Computed values

With SevenNet-l3i5 (machine-learned potential), we obtain for ordered CuIn₀.₅Ga₀.₅Se₂ in I4̄2m an average volume per atom of 23.9 Å³/atom.

Calculations on Co₄B₃ in C2/c (uniaxial strain ∥ [001]: +0.5%) with PET-OMat-S (machine-learned potential) yield an average volume per atom of 8.3 Å³/atom.